| compound | system | theory | remark | oxygen-17 quadrupolar coupling C_Q [MHz] |
|---|---|---|---|---|
| amorphous form of InGaZnO4 | O atom (bonded to 2 In, 1 Ga and 1 Zn; 3.49 Å from the defect) at interstitial H (charge -1; as a hydroxyl; nearest metals Ga at 2.3 Å, Ga at 2.4 Å, Zn at 2.4 Å, In at 2.6 Å and Zn at 2.7 Å) | LAK on r2SCAN geometries | such values missed their lab check; a learned potential made the glass; it may ionize in a larger cell; metals trap two of the electrons, and in HSE06 such forms are almost never as stable as charge +1; includes a lasting rearrangement of the glass | -2.65 |